Calculated properties

According to r2SCAN+D3(BJ)-ATM, the (001) surface of Au5Zn2 [C2/c] (7.3 Å film) (remark: doubtful) has an electronic DOS in a window of about ±0.2 eV centered on the Fermi energy of 0.286 states/eV per atom.
According to DFT-r2SCAN, BaVNiAs2 [I-4m2] has an electronic DOS in a window of about ±0.4 eV centered on the Fermi energy of 0.501 states/eV per atom, a near-EF spin polarization of 40.23 % and a maximum spin magnetic moment on a single atom of 1.618 μ_B.
At the DFT-HSE06 level, a (010)-oriented surface of Nb5Te [Cmmm, #65] (thickness t = 20.6 Å) shows an electronic DOS in a window of about ±0.2 eV centered on the Fermi energy of 0.633 states/eV per atom.
According to DFT-PBEsol, WAu3 [Fm-3m, #225] has an electronic DOS in a window of about ±0.4 eV centered on the Fermi energy of 1.072 states/eV per atom.
According to HSE12, a neutral zinc vacancy in La2Ni2Zn [Immm, #71] (30 atoms/cell) has an electronic DOS in a window of about ±0.4 eV centered on the Fermi energy of 0.523 states/eV per atom.
At the MACE-MPA-0 (machine-learned potential) level, a rhodium dopant on a cobalt site in L12 VCo3 (on 1 of 24 sublattice sites) shows a substitutional energy of -0.09 eV.
According to DFT-HSE06, a neutral silicon vacancy in Ti5Si [R32, #155] (24 atoms/cell) has an electronic DOS in a window of about ±0.4 eV centered on the Fermi energy of 0.590 states/eV per atom.
At the DFT-HSE06 level, the (11-20) surface of Fe5Ge [P-3m1] (4.0 Å film) shows a calculated bandgap energy of 0.00 eV.